Computed values

With r²SCAN + T-matrix and Boltzmann transport, we obtain for Hf_C in β-SiC (1×10²⁰ cm⁻³ neutral defects, hafnium relaxed off-site into a vacancy–interstitial-like configuration) (remark: this method missed its lab check; may not be converged in the phonon mesh) a lattice thermal conductivity (LTC) at T = 200 K of 148 W/mK, a lattice thermal conductivity (LTC) at T = 400 K of 108 W/mK and a lattice thermal conductivity (LTC) at T = 600 K of 86.1 W/mK.

With r²SCAN + T-matrix and Boltzmann transport, we obtain for Zr on C's site in C (space group Fd-3m) (neutral, 1e20 defects/cm³) (remark: this method missed its lab check) a lattice thermal conductivity (LTC) at T = 200 K of 645 W/mK, a lattice thermal conductivity (LTC) at T = 400 K of 372 W/mK and a lattice thermal conductivity (LTC) at T = 600 K of 339 W/mK.